Simulation summary

compound & space group & system & functional & remark & result & experimental value \\
\hline
Li$_{3}$Tl & Fm-3m & biaxially strained by +0.5% in the (111) plane & HISS & without LO-TO splitting & highest phonon wavenumber at q = 0 (without LO–TO splitting) 346 1/cm & - \\
ordered Sn$_{0.5}$Ge$_{0.5}$ & P6$_{3}$mc & uniaxial strain ∥ [0001]: +0.5% & SCAN & - & volume per atom 28.9 Å³/atom & - \\
dhcp Pd & P63/mmc & - & HSE06 & - & minimum optical phonon frequency ω$_{min}$ at the Γ point (imaginary modes negative) 16.51 1/cm & - \\
Ta$_{2}$CrMn$_{3}$ & R-3m & - & WC & - & D(E) averaged from about 0.4 eV below to about 0.4 eV above E$_{F}$ 1.194 states/eV per atom; spin polarisation in the vicinity of the Fermi level 9.71 %; highest spin moment of any atom 0.968 μ_B & - \\
RuRhGaGe & F-43m & on the lattice of RuCoGaGe & OFR2 & - & calculated E$_{g}$ 0.00 eV & - \\
Pd$_{2}$AgB & R3m & - & PBEsol & - & D(E) averaged from about 0.2 eV below to about 0.2 eV above E$_{F}$ 0.239 states/eV per atom; average Fermi velocity 8.076 10⁵ m/s; shear modulus (VRH average) 33.30 GPa; aggregate Young's modulus Y (VRH) 92.79 GPa; c$_{11}$ 170.2 GPa; c$_{12}$ 111.5 GPa & - \\
TiCr$_{5}$ & C2/m & biaxially strained by -0.8% in the (010) plane & LDA (VWN) & - & D(E) averaged from about 0.2 eV below to about 0.2 eV above E$_{F}$ 0.660 states/eV per atom & - \\
KAlSe$_{2}$O$_{8}$ & C2/m & - & SevenNet-0 (machine-learned potential) & - & volume per atom 15.2 Å³/atom & - \\
B2Cl3I3 & Pm & - & PET-OMat-S+D3(BJ) (machine-learned potential) & - & bulk modulus B 6 GPa & - \\
Ca$_{4}$N$_{2}$HCl & R-3m & - & HSE12 & - & calculated min. direct gap 3.566 eV & - \\
ordered BeZnTe$_{0.5}$S$_{1.5}$ & Pm & - & r2SCAN+SOC & - & ΔE$_{f}$ -0.89 eV/atom & - \\
MnFe$_{2}$Al$_{3}$ & P4/mmm & - & PBEsol & without LO-TO splitting & highest phonon wavenumber at q = 0 (without LO–TO splitting) 354 1/cm & - \\
La2Ni2GeSi & P-6m2 & - & PET-OMat-S (machine-learned potential) & without LO-TO splitting & highest phonon wavenumber at q = 0 (without LO–TO splitting) 294 1/cm & - \\
Mg$_{3}$Zn$_{4}$Se$_{7}$ & R3m & - & PBEsol & - & bulk modulus B 56 GPa & - \\
Pd$_{2}$PtAl & P4/mmm & - & PET-OMat-S (machine-learned potential) & - & bulk modulus B 177 GPa & - \\
L12 Ni$_{3}$Ge & - & biaxially strained by -3% in the (111) plane & CHGNet 0.3.0 (machine-learned potential) & without LO-TO splitting & highest phonon wavenumber at q = 0 (without LO–TO splitting) 242 1/cm & - \\
AgGaSe$_{2}$ & P-4m2 & - & WC & doubtful: it includes the strain energy of another functional's geometry & ΔE$_{f}$ -0.37 eV/atom & AgGaSe2 (I-42d): formation enthalpy = -239.4 kJ/mol (298 K, EMF) \\
Sr$_{3}$Sc$_{4}$O$_{9}$ & R-3 & - & MACE-MPA-0 (machine-learned potential) & - & bulk modulus B 129 GPa & - \\
CuPtAgAl & F-43m & - & r2SCAN & - & D(E) averaged from about 0.2 eV below to about 0.2 eV above E$_{F}$ 0.294 states/eV per atom; average Fermi velocity 11.43 10⁵ m/s & - \\
Sc$_{3}$Ni$_{2}$Ga & P4/mmm & - & WC & - & D(E) averaged from about 0.2 eV below to about 0.2 eV above E$_{F}$ 0.669 states/eV per atom & - \\
BeCd$_{2}$Se$_{3}$ & Cc & - & r2SCAN & - & calculated min. direct gap 1.777 eV & - \\
ScTiAuGa & P4mm & - & PBEsol & - & volume per atom 17.0 Å³/atom & - \\
ordered Ga$_{0.5}$Al$_{0.5}$N & R-3m & P = 6 GPa & HSE06 & - & calculated min. direct gap 4.174 eV & - \\
K$_{2}$LuInO$_{4}$ & P2/m & - & r2SCAN & - & static k value 11.7 & - \\
ScNbAs & P4/nmm & - & r2SCAN & - & ΔE$_{f}$ -0.99 eV/atom & - \\
In$_{5}$N$_{4}$P & R3m & uniaxial strain ∥ [0001]: -2.25% & GFN1-xTB (tight binding) & - & volume per atom 18.9 Å³/atom & - \\
Be$_{2}$Hg$_{2}$ZnS$_{5}$ & I-4m2 & -3.6% uniaxial deformation along [110], cell otherwise fixed & PET-MAD-S 1.6 (machine-learned potential) & - & E$_{strained}$ − E$_{unstrained}$ 8.082 meV/atom; axial stress under uniaxial loading (tensile positive) -3.733 GPa & - \\
ordered PbSi$_{0.5}$Ge$_{1.5}$ & Cm & in the Sn$_{2}$SiGe$_{3}$ lattice & HSE12s & - & calculated E$_{g}$ 0.00 eV & - \\
wurtzite-kesterite Cu$_{2}$ZnSiS$_{4}$ & - & biaxially strained by +1.5% in the (001) plane & r2SCAN+D4 & - & calculated E$_{g}$ 2.08 eV & unstrained Cu2ZnSiS4 (orthorhombic, wurtzite-derived, Pmn21): band gap = 3.04 eV \\
TaPt$_{2}$Al & P4/mmm & - & HSE06 & - & c$_{44}$ 137.2 GPa & - \\
Cu$_{2}$In & Cmcm & - & r2SCAN & - & ΔE$_{f}$ 0.01 eV/atom & Cu2In (η, P63/mmc): formation enthalpy = -24 kJ/mol \\
Li$_{4}$H$_{2}$O$_{2}$BrCl & Pm & - & PBEsol & - & minimum optical phonon frequency ω$_{min}$ at the Γ point (imaginary modes negative) 60.53 1/cm; average high-frequency dielectric constant 3.037; static refractive index n(0) averaged over directions 1.743 & - \\